DFT results

Calculations on a surface Hf atom (bonded to 5 O, and to O of the adsorbate; 3.1 Å below the adsorbate-free surface's top heavy atom) beside reacted CO2 (turned into CHO3 (with OH from the slab, on Hf)) on amorphous HfO2 with 6.7 OH per nm² (coverage 0.84 per nm²) with r2SCAN ΔSCF on r2SCAN+rVV10 geometries (remark: its lab check passed, but had no case like this; one small patch, and a learned potential made the glass; other products may be lower; less sure for a transition metal in a compound) yield a Hf 4f7/2 core-level shift with respect to the substrate line of 0.48 eV, an initial-state component of the Hf 4f7/2 binding energy shift with respect to the substrate line of 0.35 eV and a ΔBE_final(Hf 4f7/2) vs. substrate peak of 0.13 eV.